Formula  Space group  Functional  Calculated electronic band gap [eV]
orthorhombic B₂CO  Pmn2₁, No. 31  HSE  2.7
orthorhombic TaBi₂AgS₆  Pmc2₁, No. 26  r2SCAN+rVV10  0.6